DFT results

According to r²SCAN on HSE06 geometries, a nitrogen–vacancy defect pair (NO–VAl) in theta-Al<sub>2</sub>O<sub>3</sub> (C2/m) (charge +1, spin 1/2, on the Al site with 4 O at a mean 1.77 Å and the O site with 3 Al at a mean 1.83 Å, about C1 symmetry, nucleus: O with 1 N at 1.20 Å and 2 Al at 2.00 to 2.07 Å, 1.2 Å from the atom with the most spin) (remark: in a test radical the isotropic part was over 25% off the all-electron value) has an isotropic part of the ¹⁷O hyperfine tensor of -17.3 MHz and an electron–nuclear dipolar coupling constant T for ¹⁷O (A∥ = A<sub>iso</sub> + 2T) of -31.4 MHz.